First-principles data

Compound & System & Functional & Remark & Result \\
\hline
melt-quenched amorphous InGaZnO$_{4}$ (quench rate 270 K/ps) & Ga atom (bonded to 4 O; 3.24 Å from the defect) at interstitial H (charge -1; as a hydroxyl; nearest metals In at 2.7 Å, In at 2.8 Å, Ga at 3.2 Å, In at 3.5 Å and Zn at 3.5 Å) & DFT (r2SCAN) & such values missed their lab check; a learned potential made the glass; it may ionize in a larger cell; metals trap two of the electrons, and in HSE06 such forms are almost never as stable as charge +1 & ⁷¹Ga quadrupole coupling C_Q (eQV_zz/h) 7.9 MHz; η$_{Q}$ 0.41 \\
amorphous SiO2 with 4.1 OH per nm² & bis(dimethylamino)dimethylsilane adsorbed, 1.45 nm² cell & transition-state theory on rev-vdW-DF2//r2SCAN+rVV10 & not checked against measurements; one patch of a glass that a learned potential made; the slab has a lower form & Arrhenius E$_{a}$ for molecular desorption at 250 °C 1.15 eV; log10 of the rate coefficient for molecular desorption in s⁻¹ at 150 °C 6.5; log10 of the rate coefficient for molecular desorption in s⁻¹ at 250 °C 9.1; log10 of the rate coefficient for molecular desorption in s⁻¹ at 350 °C 10.9; log10 of the rate coefficient for molecular desorption in s⁻¹ at 450 °C 12.1 \\